intermetallic Ni2Cu in I41/amd
functional: GGA-PBEsol
density of states N(E) averaged over approximately EF ± 0.4 eV: 1.382 states/eV per atom
spin polarisation in the vicinity of the Fermi level: -43.12 %
maximum spin magnetic moment on a single atom: 0.473 Bohr magnetons

intermetallic Pd8CuIn2 in C2/m
functional: r²SCAN
density of states N(E) averaged over approximately EF ± 0.4 eV: 0.565 states/eV per atom

intermetallic CaLaCo4 in F-43m
functional: GGA-PBEsol
density of states N(E) averaged over approximately EF ± 0.4 eV: 1.366 states/eV per atom
spin polarisation in the vicinity of the Fermi level: -50.58 %
maximum spin magnetic moment on a single atom: 0.865 Bohr magnetons

calcium platinum nitride (CaPtN) in P42/mmc, neutral point defect N_i, 24-site supercell
functional: rSCAN
density of states N(E) averaged over approximately EF ± 0.4 eV: 0.316 states/eV per atom

C2SeSnTi4 in P-6m2, neutral point defect Se_Ti (site 1 of 2), 32-site supercell
functional: HISS
density of states N(E) averaged over approximately EF ± 0.4 eV: 0.356 states/eV per atom

intermetallic Zr2NiAl8 in P4/mmm, neutral point defect V_Al (site 3 of 3), 44-site supercell
functional: GGA-PBEsol
density of states N(E) averaged over approximately EF ± 0.4 eV: 0.375 states/eV per atom

intermetallic Y2Pt in Pnma, point defect Al_Pt, site fraction 1/8
functional: GGA-PBEsol
density of states N(E) averaged over approximately EF ± 0.4 eV: 0.933 states/eV per atom

Ge3OY5 in P63/mcm, point defect Lu_Y (8-fold site), site fraction 1/20
functional: mTASK
density of states N(E) averaged over approximately EF ± 0.4 eV: 0.324 states/eV per atom

intermetallic Mn2Al5Ga in Pnnm
functional: GGA-PBEsol
density of states N(E) averaged over approximately EF ± 0.4 eV: 0.389 states/eV per atom
spin polarisation in the vicinity of the Fermi level: 32.11 %
maximum spin magnetic moment on a single atom: 0.960 Bohr magnetons
excess enthalpy over a mechanical mixture of P42/mnm MnGa3 and P42/mnm MnAl3: -12.24 meV atom⁻¹

intermetallic Ca8PdAu5 in I-4, neutral point defect Ca_i, 28-site supercell
functional: r²SCAN
density of states N(E) averaged over approximately EF ± 0.4 eV: 0.541 states/eV per atom

intermetallic Au2Zn3 in P-3m1
functional: HISS
density of states N(E) averaged over approximately EF ± 0.4 eV: 0.299 states/eV per atom

intermetallic TiFe2Al in P4/mmm, neutral point defect V_Ti, 32-site supercell
functional: r²SCAN+rVV10
remark: doubtful
density of states N(E) averaged over approximately EF ± 0.4 eV: 0.617 states/eV per atom
spin polarisation in the vicinity of the Fermi level: -9.90 %
M_tot per cell: 19.9 Bohr magnetons
maximum spin magnetic moment on a single atom: 2.514 Bohr magnetons

Ba3TaSn2O9 in P2/m
functional: DFT-LDA
remark: doubtful: the average over energy may be far from the value at the Fermi level itself, and can even change the other way
density of states N(E) averaged over approximately EF ± 0.4 eV: 0.077 states/eV per atom

LaNNiSi in P4/nmm, point defect O_N, site fraction 1/8
functional: AM05+U
density of states N(E) averaged over approximately EF ± 0.4 eV: 0.430 states/eV per atom

lanthanum iron silicide (LaFeSi2) in Cmcm, point defect Al_Si (5-fold site), site fraction 1/16
functional: HSE
density of states N(E) averaged over approximately EF ± 0.4 eV: 0.381 states/eV per atom

AlAsIn3Sb3 in P3m1
functional: r²SCAN
density of states N(E) averaged over approximately EF ± 0.4 eV: 0.047 states/eV per atom

rhodium copper silicide (Rh2CuSi) in Fm-3m, point defect Ru_Rh, site fraction 1/16
functional: GGA-PBEsol
density of states N(E) averaged over approximately EF ± 0.4 eV: 0.547 states/eV per atom

MgMnPd6 in I4mm, neutral Mn-on-Mg antisite, 32-atom cell
functional: HSE
remark: doubtful: the cells may be in different spin or electronic states, so their differences needn't come from the stated change
density of states N(E) averaged over approximately EF ± 0.4 eV: 0.431 states/eV per atom
spin polarisation in the vicinity of the Fermi level: -37.19 %
M_tot per cell: 27.1 Bohr magnetons

intermetallic Y2Au3Al4Sn in C222, point defect Hg_Al (site 1 of 3), site fraction 1/12
functional: HISS
density of states N(E) averaged over approximately EF ± 0.4 eV: 0.278 states/eV per atom

LaAu3As2 in P-1
functional: MS1
density of states N(E) averaged over approximately EF ± 0.4 eV: 0.198 states/eV per atom

La6Sb2AsTe3 in P-1
functional: SOGGA11
density of states N(E) averaged over approximately EF ± 0.4 eV: 0.445 states/eV per atom

BRu2Si2Y2 in C2/m
functional: optB88-vdW
density of states N(E) averaged over approximately EF ± 0.4 eV: 0.436 states/eV per atom

titanium telluride (Ti5Te4) in I4/m
functional: TM
density of states N(E) averaged over approximately EF ± 0.4 eV: 0.893 states/eV per atom

francium silver fluoride (Fr2AgF6) in Fm-3m
functional: AM05
remark: doubtful: the average over energy may be far from the value at the Fermi level itself, and can even change the other way
density of states N(E) averaged over approximately EF ± 0.4 eV: 0.613 states/eV per atom

TaNbMoMn in F-43m, neutral Mn-on-Mo antisite, 32-atom cell
functional: optPBE-vdW
density of states N(E) averaged over approximately EF ± 0.4 eV: 0.705 states/eV per atom

VMoSi in P-62m
functional: r²SCAN
density of states N(E) averaged over approximately EF ± 0.4 eV: 0.534 states/eV per atom

calcium iridium oxide (Ca5Ir3O12) in P-62m, point defect Cd_Ca (6-fold site), site fraction 1/10
functional: r²SCAN
density of states N(E) averaged over approximately EF ± 0.4 eV: 0.552 states/eV per atom

C4Si2TaTi5 in P-3m1, point defect W_Ti (site 1 of 3), site fraction 1/20
functional: HSE
density of states N(E) averaged over approximately EF ± 0.4 eV: 0.258 states/eV per atom

titanium carbide (Ti2C) in Fd-3m, point defect P_C, 25% P-doped
functional: r²SCAN
density of states N(E) averaged over approximately EF ± 0.4 eV: 0.719 states/eV per atom

strontium titanium oxide (SrTi4O8) in R-3m, point defect La_Sr, site fraction 1/4
functional: OFR2
density of states N(E) averaged over approximately EF ± 0.4 eV: 0.561 states/eV per atom

tantalum cobalt nickel silicide (TaCoNiSi3) in R3m, point defect In_Si (next to 3 Co and 1 Ni), site fraction 1/12
functional: HISS+SOC
density of states N(E) averaged over approximately EF ± 0.4 eV: 0.131 states/eV per atom

B2 RuAl in Pm-3m
functional: MS1
density of states N(E) averaged over approximately EF ± 0.4 eV: 0.740 states/eV per atom